Computed values

DFT-LDA run on ScCr₂AlS₆ [#146], neutral Al-on-Cr antisite (site 2 of 2), supercell of 30 atoms finished: cell spin magnetic moment = 15 μB, maximum spin magnetic moment on a single atom = 2.664 μB